Computed values

## S4Se4SiSn3 [P2/m, no. 10], -0.75% isotropic strain within the (100) plane
rev-vdW-DF2 results
hole mass (harmonic mean over directions): 0.484 m_e
energy relative to the unstrained cell: 1.245 meV/atom
mean in-plane stress, positive in tension: -1.088 GPa

## C2H8FN4O4P [Cc], -0.8% uniaxial strain along [001]
r2SCAN+D3(BJ) results
calculated smallest direct gap: 5.583 eV

## diarsenic trisulfide [Pnma, no. 62]
r2SCAN+rVV10 results
mean electron effective mass: 0.36 m_e

## C14H12O8S4 [P-1], +1% uniaxial strain along [001], other dimensions held
r2SCAN+D4 results
calculated smallest direct gap: 0.940 eV

## C10H14MgN4O8 [P-1, no. 2], P = 1 GPa
HSE06+D3 results
longest distance from N to its first shell of neighbours: 1.326 Å
change in volume: -4.671 %

## Pt6Ga8Si [R-3]
PET-MAD-S 1.6 (machine-learned potential) results
bulk modulus: 143 GPa

## As2Pt4Sb2Zr3 [I-42m, no. 121]
DFT-PBEsol results
volume: 21.6 Å³/atom

## La4Ta2O11 [P-1]
hybrid DFT (HSE06) results
calculated smallest direct gap: 4.791 eV

## SbSi [R3m, no. 160]
r2SCAN+rVV10 results
volume: 28.4 Å³/atom

## carbon dioxide [P2_1/c, no. 14]
DFT (r2SCAN) results
remark: doubtful
mean electron effective mass: 1.40 m_e

## MgPbTe4Zn2 [Amm2, no. 38]
LAK results
remark: doubtful
mean electron effective mass: 0.25 m_e

## Ge5In2Sn3Sr4Zn6 [Fmm2, no. 42], -1.5% isotropic strain within the (001) plane
hybrid DFT (HSE06) results
remark: doubtful
density of states within about 0.4 eV of the Fermi level: 0.145 states/eV per atom

## Cd3Hg5O8 [P1, no. 1], P = 6 GPa
GW (G0W0@r2SCAN) results
calculated smallest direct gap: 1.446 eV

## CoFeMnPt [Imm2, no. 44], [100] axis strained by -3.6%, remaining dimensions unchanged
HSE12s results
remark: doubtful: it relaxed to a cell whose proportions differ from the given one's by over 8%
density of states within about 0.4 eV of the Fermi level: 0.329 states/eV per atom
largest spin moment on one atom: 4.441 μB
energy relative to the unstrained cell: 16.80 meV/atom
uniaxial stress, positive in tension: -4.676 GPa

## B4Co2Fe [Immm, no. 71]
HISS results
net magnetic moment: 0.59 μB/atom

## Ag2Ca3Sn [P4/mmm, no. 123]
DFT (LDA) results
formation energy: -0.48 eV/atom